DFT results

Compound; Symmetry; System; Method; Remark; Result
ordered Hf0.5Zr0.5O2; No. 7; (Sr_Hf + V_O) complex, ordered alloy, lowest-energy configuration for each charge state; HSE06 hybrid DFT; not checked against measurements; "hydrostatic strain-induced shift in formation energy for charge state q = 0 at ΔV/V = -1.5% 185 meV; hydrostatic strain-induced shift in formation energy for charge state q = 0 at ΔV/V = +1.5% -189 meV; formation enthalpy change of the defect in charge state 0 with -2% equibiaxial strain in the (001) plane 181 meV; formation enthalpy change of the defect in charge state 0 with +2% equibiaxial strain in the (001) plane -249 meV; strain-induced shift in formation energy for charge state q = 0, uniaxial stress along [100], ε = -1% 53 meV; strain-induced shift in formation energy for charge state q = 0, uniaxial stress along [100], ε = +1% -59 meV"
alpha-quartz SiO2; No. 154; (S_O + Sn_Si) complex, lowest-energy structure taken separately for each charge; HSE06 hybrid DFT; "the supercell may bias an open shell's anisotropy; not checked against measurements"; "formation energy change ΔE_form at the VBM for defect charge +1 and a -1.5% hydrostatic change in cell volume 71 meV; formation energy change ΔE_form at the VBM for defect charge +1 and a +1.5% hydrostatic change in cell volume -62 meV; E_form(ε_biax = -2%) − E_form(ε_biax = 0), (001) plane, q = +1, E_F = E_V 182 meV; E_form(ε_biax = +2%) − E_form(ε_biax = 0), (001) plane, q = +1, E_F = E_V -138 meV; formation energy at -1% strain under [100] uniaxial stress relative to the unstrained crystal, charge state +1, energetically most favourable orientation, Fermi level at the valence band maximum -9 meV; formation energy at +1% strain under [100] uniaxial stress relative to the unstrained crystal, charge state +1, energetically most favourable orientation, Fermi level at the valence band maximum -68 meV"
m-HfO2; -; (Ca_Hf + Si_Hf) complex, lowest-energy structure taken separately for each charge; HSE06 hybrid DFT; not checked against measurements; "formation energy change ΔE_form at the VBM for defect charge -2 and a -1.5% hydrostatic change in cell volume 183 meV; formation energy change ΔE_form at the VBM for defect charge -2 and a +1.5% hydrostatic change in cell volume -157 meV; E_form(ε_biax = -2%) − E_form(ε_biax = 0), (001) plane, q = -2, E_F = E_V 236 meV; E_form(ε_biax = +2%) − E_form(ε_biax = 0), (001) plane, q = -2, E_F = E_V -315 meV; change in defect formation energy at -1% strain under uniaxial stress along [100], charge state -2, Fermi level at the VBM 180 meV; change in defect formation energy at +1% strain under uniaxial stress along [100], charge state -2, Fermi level at the VBM -187 meV"
alpha-Al2O3; -; (Ge_Al + Zn_Al) complex, lowest-energy structure taken separately for each charge; HSE06 hybrid DFT; "the pair may not be bound; not checked against measurements"; "formation energy change ΔE_form at the VBM for defect charge -2 and a -1.5% hydrostatic change in cell volume 450 meV; formation energy change ΔE_form at the VBM for defect charge -2 and a +1.5% hydrostatic change in cell volume -442 meV; E_form(ε_biax = -2%) − E_form(ε_biax = 0), (001) plane, q = -2, E_F = E_V 1028 meV; E_form(ε_biax = +2%) − E_form(ε_biax = 0), (001) plane, q = -2, E_F = E_V -1449 meV; formation energy at -1% strain under [100] uniaxial stress relative to the unstrained crystal, charge state -2, energetically most favourable orientation, Fermi level at the valence band maximum 156 meV; formation energy at +1% strain under [100] uniaxial stress relative to the unstrained crystal, charge state -2, energetically most favourable orientation, Fermi level at the valence band maximum -292 meV"
4H-SiC; -; (B_C + Ge_Si) complex, lowest-energy structure taken separately for each charge; HSE06 hybrid DFT; not checked against measurements; "formation energy change ΔE_form at the VBM for defect charge -1 and a -1.5% hydrostatic change in cell volume 177 meV; formation energy change ΔE_form at the VBM for defect charge -1 and a +1.5% hydrostatic change in cell volume -174 meV; E_form(ε_biax = -2%) − E_form(ε_biax = 0), (001) plane, q = -1, E_F = E_V 345 meV; E_form(ε_biax = +2%) − E_form(ε_biax = 0), (001) plane, q = -1, E_F = E_V -504 meV; formation energy at -1% strain under [100] uniaxial stress relative to the unstrained crystal, charge state -1, energetically most favourable orientation, Fermi level at the valence band maximum 14 meV; formation energy at +1% strain under [100] uniaxial stress relative to the unstrained crystal, charge state -1, energetically most favourable orientation, Fermi level at the valence band maximum -123 meV"